1. orthorhombic Rb2Zn6O7 (rubidium zinc oxide) in No. 58: r2SCAN+rVV10 compression modulus 106 GPa
2. cubic intermetallic Ni6IrCu in No. 225: DFT-r2SCAN compression modulus 220 GPa
3. monoclinic KSb5S8 in No. 7: r2SCAN+rVV10 compression modulus 24 GPa
4. tetragonal intermetallic ZrCo7Ga16 in No. 139: DFT-r2SCAN compression modulus 107 GPa